DFT results

Co3Ni2Si10 (space group C2/m), (100) surface, 10.8 Å film
functional: DFT-r2SCAN
density of states within about 0.2 eV of the Fermi energy: 0.347 states/eV per atom

AlGa5P3As3 (space group Cm)
functional: DFT-PBEsol
directional harmonic mean hole mass ⟨1/mh*⟩⁻¹: 0.172 m₀
modulus of rigidity (Hill average): 46.85 GPa
Young's modulus (Voigt–Reuss–Hill average): 116.8 GPa
maximum phonon frequency at Γ (simulation cell): 419.4 1/cm
energy relative to the composition-weighted average of Al₂PAs and Ga₂PAs in their R3m forms: 4.932 meV atom⁻¹
Poisson's ratio (Hill): 0.247

cubic Cs₂NaAlH₆ (space group No. 225)
functional: DFT-PBEsol
average high-frequency dielectric constant: 3.895
polarization-averaged long-wavelength refractive index: 1.974
Δn (ne − no): 0.000

trigonal Nb₂W₃C₂N₃ (space group No. 156), hafnium at the niobium position (Hf(Nb)) (next to 6 C), 25% Hf doping
functional: DFT-PBEsol
lattice parameter a: 2.923 Å
unit-cell edge length c: 14.26 Å
average distance from the impurity site to the 6 nearest atoms: 2.328 Å
change in cell volume per atom: 0.893 %

trigonal In₂AlSb₂As (112̄0) surface (space group No. 156), slab thickness = 6.6 Å
functional: DFT-PBEsol
E_vac − E_CBM: 4.7 eV

rammelsbergite (NiAs₂), (010)-oriented surface, slab thickness = 11.5 Å
functional: DFT-r2SCAN
density of states within about 0.2 eV of the Fermi energy: 0.452 states/eV per atom

trigonal ZrMoTeO₈ (space group No. 156), 2D sheet, number of layers: 2
functional: PBE+D3(BJ)
remark: doubtful
E_vac − E_CBM: 5.9 eV

tetragonal WGe₂ (space group No. 139), neutral hydrogen interstitial (Hᵢ), Ge-rich case, periodic cell with 27 atoms
functional: DFT-PBE
remark: doubtful: it includes the strain energy of another functional's geometry
defect formation enthalpy ΔHf: 1.3 eV

tetragonal Ba₂CaPbZr₄O₁₂ (space group No. 139)
functional: WC
remark: doubtful: it includes the strain energy of another functional's geometry
energy relative to the composition-weighted average of BaPbZr₂O₆ and BaCaZr₂O₆ in their P4/mmm forms: 0.745 meV atom⁻¹

InGa2AlO6 (space group R3)
functional: PBEsol+D3(BJ)
remark: doubtful
directional harmonic mean hole mass ⟨1/mh*⟩⁻¹: 1.601 m₀

HfZr3N4 (space group I4/mmm), neutral Zr-on-Hf antisite, 32-atom cell
functional: DFT-PBE
density of states within about 0.4 eV of the Fermi energy: 0.331 states/eV per atom

ZrO2, (100) film, about 7 Å thick
functional: DFT-PBE
IP: 7.4 eV